First-principles data

DFT-PBEsol predicts that Au3In4Sb2 [Immm] (remark: doubtful) has a density of states within about 0.2 eV of the Fermi level of 0.288 states/eV per atom. HSEsol+SOC predicts that the (100) surface of MgAuZn2 [I-4m2] (6.1 Å film) (remark: doubtful) has a density of states within about 0.2 eV of the Fermi level of 0.330 states/eV per atom. BEEF-vdW gives Mg5Pd4Sn [P4/mmm] a density of states within about 0.2 eV of the Fermi level of 0.331 states/eV per atom. DFT-HSE06 gives MnPdS₂(101̄0) [R3̄m] (5.4-Å-thick slab) a density of states within about 0.2 eV of the Fermi level of 0.202 states/eV per atom, a spin polarisation near the Fermi level of 21.00 % and a largest spin moment on one atom of 3.549 μB. r2SCAN+SOC gives NbW₄Mo(100) [Cmm2] (9.5-Å-thick slab) a density of states within about 0.2 eV of the Fermi level of 0.757 states/eV per atom. BEEF-vdW gives a freestanding sheet of ScIn₂Se₄ [R3̄m] (N = 2 layers) a density of states within about 0.2 eV of the Fermi level of 0.618 states/eV per atom. DFT-r2SCAN predicts that the (010) surface of Zr2VCN2 [Imm2] (9.0 Å film) has a density of states within about 0.2 eV of the Fermi level of 0.350 states/eV per atom. r2SCAN+SOC gives the (010) surface of Sr2Cu [Pnma] (4.3 Å film) a density of states within about 0.2 eV of the Fermi level of 0.740 states/eV per atom. HISS predicts that the (110) surface of Sc3TiIr4 [P4/mmm] (10.9 Å film) has a density of states within about 0.2 eV of the Fermi level of 0.455 states/eV per atom. DFT-PBEsol predicts that TiMo₂RuN₄ [P3̄m1] has a density of states within about 0.2 eV of the Fermi level of 0.641 states/eV per atom. DFT-PBEsol gives a thin (100)-oriented layer of IrCu (roughly 11 Å in thickness, a {111} face of the cubic parent, outermost copper substituted with platinum) a density of states within about 0.2 eV of the Fermi level of 1.172 states/eV per atom. DFT-HSE06 predicts that Zr₃VIn₂C₂(112̄0) [P3m1] (4.9-Å-thick slab) has a density of states within about 0.2 eV of the Fermi level of 0.466 states/eV per atom. HISS gives VWSn [I4/mmm] a density of states within about 0.2 eV of the Fermi level of 0.571 states/eV per atom. DFT-PBEsol predicts that Ti₂TaMo₆(010) [C2/m] (6.6-Å-thick slab) has a density of states within about 0.2 eV of the Fermi level of 1.162 states/eV per atom. r2SCAN+D3(BJ)+SOC predicts that Y₃PtAl₃Ge₂ [P6̄2m] has a density of states within about 0.2 eV of the Fermi level of 0.391 states/eV per atom. DFT-r2SCAN gives GdScGe [I4/mmm] a density of states within about 0.2 eV of the Fermi level of 0.455 states/eV per atom, a spin polarisation near the Fermi level of 54.59 % and a largest spin moment on one atom of 7.021 μB. DFT-r2SCAN gives ScRu₄Sn₃(100) [I4/mmm] (11.2-Å-thick slab) a density of states within about 0.2 eV of the Fermi level of 0.495 states/eV per atom. DFT-HSE06 gives the (11-20) surface of C40 TiSi2 [P6222] (6.2 Å film) a density of states within about 0.2 eV of the Fermi level of 0.447 states/eV per atom. DFT-r2SCAN gives MgSc2Ir [Fm-3m] a density of states within about 0.2 eV of the Fermi level of 0.781 states/eV per atom and a mean Fermi velocity of 2.935 10⁵ m/s. AM05 gives a (100) film of Pd2Au6Al (about 14 Å thick (on the ordered crystal's own axes), with Cu for the outermost Au) a density of states within about 0.2 eV of the Fermi level of 0.328 states/eV per atom. DFT-PBEsol gives Cu₂O(100) [P4₃2₁2] (3.7-Å-thick slab) (remark: doubtful: a label or description may not fit the structure that was computed) a density of states within about 0.2 eV of the Fermi level of 0.536 states/eV per atom. DFT (LDA) gives a sheet of TaMoS3Te [P2/m] (3 layers) a density of states within about 0.2 eV of the Fermi level of 0.522 states/eV per atom. DFT-r2SCAN predicts that the (110) surface of Pt3Au [Pmmm] (6.9 Å film) (remark: doubtful) has a density of states within about 0.2 eV of the Fermi level of 1.360 states/eV per atom. SOGGA predicts that a thin (110)-oriented layer of HfPtPb (thickness ~11 Å, Si replacing the outermost Pb atoms) has a density of states within about 0.2 eV of the Fermi level of 0.397 states/eV per atom.